According to r²SCAN+rVV10, Ba6Te3SeBr2 (C2/m) has a theoretical band gap of 0.00 eV.
At the hybrid DFT (HSE06) level, Ba₂LaSe₄Tl (P2/m) shows a theoretical band gap of 1.16 eV.